Compound, Case, Theory, "Near-Fermi-level density of states (DOS, window half-width ≈ 0.4 eV) [states/eV per atom]", Electron spin polarization in an energy window around E_F [%], net spin magnetisation per cell [Bohr magnetons], Largest atomic spin magnetic moment [Bohr magnetons]
LiCo2O4 spinel, "neutral Li-on-Co antisite, 28-atom cell", r2SCAN+rVV10, 0.274, -80.40, 5.999, 0.789